Computed values

formula & symmetry & theory & bulk modulus B$_{0}$ [GPa] & measured \\
\hline
Si$_{4}$GeC$_{3}$ & P$\bar{4}$3m, cubic & PET-OMat-S (machine-learned potential) & 155 & - \\
Ta$_{2}$NbC$_{3}$ & Immm, orthorhombic & PET-MAD-S 1.6 (machine-learned potential) & 244 & - \\
MgZn$_{2}$HgSe$_{4}$ & Pmm2, orthorhombic & DFT (PBE) & 50 & - \\
Ga$_{3}$Al$_{2}$PAs$_{4}$ & R3m, rhombohedral & DFT (PBEsol) & 74 & - \\
ScCu$_{2}$InO$_{4}$ & C2/m, monoclinic & DFT-LDA & 152 & - \\
Si & - & GFN1-xTB (tight binding) & 84 & bulk modulus 98 GPa (cubic diamond, 298 K) \\
Ga$_{5}$Sb$_{2}$P$_{2}$As & Pm, monoclinic & PET-MAD-S 1.6 (machine-learned potential) & 61 & - \\
Ga$_{5}$SbP$_{3}$As & P1, triclinic & PET-OMat-S+D3(BJ) (machine-learned potential) & 70 & - \\
SnGeSSe$_{3}$ & Cm, monoclinic & PET-OMAD-S+D3(BJ) (machine-learned potential) & 47 & - \\
CdCl6PbSn & P312, No. 149 & DFT-LDA & 50 & - \\
ordered Sc$_{0.25}$In$_{0.75}$N & Pm$\bar{3}$m, cubic & DFT (PBEsol) & 185 & - \\
AuBiTe$_{4}$ & P2/m, monoclinic & PET-MAD-S 1.6 (machine-learned potential) & 27 & - \\
NiCo$_{2}$SiGe & P$\bar{6}$m2, hexagonal & PET-OMat-S (machine-learned potential) & 182 & - \\
Au & - & EAM (force field) & 167 & bulk modulus 173.2 GPa (fcc, 293 K) \\
NiCo$_{2}$Ge$_{2}$ & P3m1, trigonal & DFT-LDA & 206 & - \\
BaSrZr$_{2}$O$_{6}$ & Fm$\bar{3}$m, cubic & MACE-MPA-0 (machine-learned potential) & 153 & - \\